DFT results

Mn$_4$CoAu (#131)
functional: r2SCAN
calculated density: 9.13 g/cc
formation energy ΔE$_{cp}$ relative to the most competing phases: 93 meV/atom
energy of cohesion: 3.70 eV/atom
DOS at the Fermi level: 0.43 per eV per atom

CaVN$_2$ (#166)
functional: PBEsol
calculated density: 4.69 g/cc
formation energy ΔE$_{cp}$ relative to the most competing phases: 187 meV/atom
DOS at the Fermi level: 0.51 per eV per atom

NiGe$_6$ (#164)
functional: r2SCAN
calculated density: 5.80 g/cc
formation energy ΔE$_{cp}$ relative to the most competing phases: 41 meV/atom
energy of cohesion: 4.02 eV/atom
DOS at the Fermi level: 0.14 per eV per atom

Mn$_3$SiBi$_2$ (#2)
functional: r2SCAN+rVV10
calculated density: 8.41 g/cc
formation energy ΔE$_{cp}$ relative to the most competing phases: 84 meV/atom
energy of cohesion: 3.51 eV/atom
DOS at the Fermi level: 0.46 per eV per atom

Ti$_8$Co$_2$ZnC$_8$ (#139)
functional: r2SCAN
calculated density: 5.52 g/cc
formation energy ΔE$_{cp}$ relative to the most competing phases: 46 meV/atom
energy of cohesion: 6.54 eV/atom
DOS at the Fermi level: 0.26 per eV per atom

Zr$_2$(CN$_2$)N$_2$ (#71)
functional: r2SCAN
calculated density: 3.92 g/cc
formation energy ΔE$_{cp}$ relative to the most competing phases: 21 meV/atom
energy of cohesion: 6.71 eV/atom

Pd$_5$Te$_3$ (#40)
functional: r2SCAN+rVV10
calculated density: 9.31 g/cc
formation energy ΔE$_{cp}$ relative to the most competing phases: 18 meV/atom
energy of cohesion: 4.07 eV/atom
DOS at the Fermi level: 0.39 per eV per atom

BiMnO4 (I41/amd)
functional: r2SCAN
calculated density: 6.50 g/cc
formation energy ΔE$_{cp}$ relative to the most competing phases: 109 meV/atom
energy of cohesion: 4.30 eV/atom

Nb$_2$Cr$_4$C$_3$ (#38)
functional: r2SCAN
calculated density: 6.44 g/cc
formation energy ΔE$_{cp}$ relative to the most competing phases: 221 meV/atom
energy of cohesion: 5.58 eV/atom
DOS at the Fermi level: 0.36 per eV per atom

Ti$_2$O$_3$ (#206)
functional: r2SCAN
calculated density: 4.46 g/cc
formation energy ΔE$_{cp}$ relative to the most competing phases: 52 meV/atom
energy of cohesion: 6.69 eV/atom
DOS at the Fermi level: 0.40 per eV per atom
measured: Ti2O3 (R-3c): cohesive energy 6.641 eV per atom (heats of formation); Ti2O3 (hexagonal, R-3c): density 4.6 g/cm³ (theoretical density)

AgGaS$_2$ (#140)
functional: r2SCAN
calculated density: 4.98 g/cc
formation energy ΔE$_{cp}$ relative to the most competing phases: 78 meV/atom
energy of cohesion: 3.46 eV/atom
measured: AgGaS2 (I-42d): density 4.58 g/cm³

trigonal Bi$_2$Ge$_2$Te$_5$
functional: rev-vdW-DF2
calculated density: 7.09 g/cc
formation energy ΔE$_{cp}$ relative to the most competing phases: 8 meV/atom
measured: density 7.28 g/cm³ (trigonal, 87 K, calculated from lattice parameters)

RbMnGa3 (Pm-3m)
functional: r2SCAN
calculated density: 5.25 g/cc
energy of cohesion: 2.50 eV/atom
DOS at the Fermi level: 0.194 per eV per atom

NiNb$_2$N$_4$ (#227)
functional: r2SCAN
calculated density: 6.07 g/cc
formation energy ΔE$_{cp}$ relative to the most competing phases: 202 meV/atom
energy of cohesion: 5.86 eV/atom
DOS at the Fermi level: 0.03 per eV per atom

SrY$_2$ZnO$_5$ (#33)
functional: r2SCAN
calculated density: 5.65 g/cc
formation energy ΔE$_{cp}$ relative to the most competing phases: 34 meV/atom
energy of cohesion: 6.01 eV/atom

Nb3NiSi2 (P21/m)
functional: r2SCAN
calculated density: 7.26 g/cc
formation energy ΔE$_{cp}$ relative to the most competing phases: 67 meV/atom
energy of cohesion: 6.19 eV/atom
DOS at the Fermi level: 0.46 per eV per atom

In$_7$Si (#11)
functional: PBEsol
calculated density: 6.73 g/cc
DOS at the Fermi level: 0.38 per eV per atom

Hf$_6$V$_2$Ge (#187)
functional: r2SCAN
calculated density: 11.50 g/cc
formation energy ΔE$_{cp}$ relative to the most competing phases: 69 meV/atom
energy of cohesion: 5.88 eV/atom
DOS at the Fermi level: 0.51 per eV per atom

V$_2$O(PO$_4$) (#141)
functional: r2SCAN+U
calculated density: 3.92 g/cc
DOS at the Fermi level: 0.059 per eV per atom

CuPtS$_2$ (#141)
functional: r2SCAN+rVV10
calculated density: 8.71 g/cc
formation energy ΔE$_{cp}$ relative to the most competing phases: 209 meV/atom
energy of cohesion: 4.30 eV/atom
DOS at the Fermi level: 0.34 per eV per atom

Co2MnSiO6 (P-1)
functional: r2SCAN+U
calculated density: 4.91 g/cc
formation energy ΔE$_{cp}$ relative to the most competing phases: 42 meV/atom

BeBr2 (Pmc21)
functional: rev-vdW-DF2
calculated density: 3.85 g/cc
measured: BeBr2 (orthorhombic, Ibam): density 3.465 g/cm³ (298 K)

Mo$_6$AgC (#166)
functional: r2SCAN
calculated density: 9.56 g/cc
formation energy ΔE$_{cp}$ relative to the most competing phases: 408 meV/atom
energy of cohesion: 5.18 eV/atom
DOS at the Fermi level: 0.81 per eV per atom

TbTiVN$_4$ (#91)
functional: r2SCAN
calculated density: 6.06 g/cc
formation energy ΔE$_{cp}$ relative to the most competing phases: 279 meV/atom